Ga2PSb [P1]
functional: r2SCAN meta-GGA
lattice parameter a: 4.094 Å
b lattice parameter: 7.066 Å
c: 7.100 Å